Calculated properties

formula & space group & theory & distance to the next valence band [eV] \\
\hline
Ba$_{4}$NaB$_{10}$O$_{18}$BrF$_{2}$ & P2$_{1}$/c & r2SCAN & 0.00 \\
BaCaAl4O8 & P-31m & r2SCAN & 0.00 \\
RbCs$_{2}$Ge$_{2}$Cl$_{7}$ & C2/m & r²SCAN+rVV10 & 0.46 \\
BiSF & P63/mmc & r2SCAN & 0.00 \\
C$_{13}$H$_{13}$ClN$_{2}$O$_{2}$ & P2$_{1}$ & r²SCAN+rVV10 & 0.00 \\
cesium nickel fluoride (Cs$_{2}$NiF$_{6}$) & Fm$\bar{3}$m & r²SCAN+U & 0.00 \\
magnesium telluride (MgTe) & P4/nmm & r²SCAN+rVV10 & 0.30 \\
RbTlMo2O8 & P-3m1 & r2SCAN & 0.00 \\
rubidium platinum antimonide (Rb$_{2}$PtSb$_{2}$) & Cmcm & r²SCAN+rVV10 & 0.04 \\
ReClF$_{3}$ & P$\bar{1}$ & r²SCAN+rVV10 & 0.10 \\
La$_{3}$IO$_{8}$ & Cmcm & r2SCAN & 0.01 \\
K3Mg2PaO6 & C2/m & r2SCAN & 0.22 \\
cesium sulfide (Cs$_{2}$S$_{5}$) & P2$_{1}$2$_{1}$2$_{1}$ & r²SCAN+rVV10 & 0.00 \\
D-type Tm$_{2}$S$_{3}$ & - & r2SCAN & 0.12 \\
potassium thallium scandium oxide (K$_{4}$Tl$_{3}$ScO$_{8}$) & R$\bar{3}$m & r2SCAN & 0.04 \\
C$_{15}$H$_{9}$NO$_{4}$S & P$\bar{1}$ & r²SCAN+rVV10 & 0.15 \\
NZP-type KZr$_{2}$As$_{3}$O$_{12}$ & - & r2SCAN & 0.00 \\
lithium copper thorium selenide (Li$_{2}$Cu$_{2}$ThSe$_{4}$) & C2/m & r2SCAN & 0.22 \\
barium oxide (BaO$_{2}$) & P2$_{1}$/c & r2SCAN & 0.00 \\
cesium mercury bromide (CsHg$_{2}$Br$_{5}$) & P2$_{1}$/m & r²SCAN+rVV10 & 0.00 \\
monoclinic RbLa(CO$_3$)$_2$ & C2/c & r2SCAN & 0.17 \\
C$_{11}$H$_{11}$N$_{3}$S$_{2}$ & P$\bar{1}$ & r²SCAN+rVV10 & 0.23 \\
C$_{7}$H$_{6}$N$_{4}$S & P$\bar{1}$ & r²SCAN+rVV10 & 0.03 \\
Nb3SI6Br & P3m1 & r²SCAN+rVV10 & 0.00 \\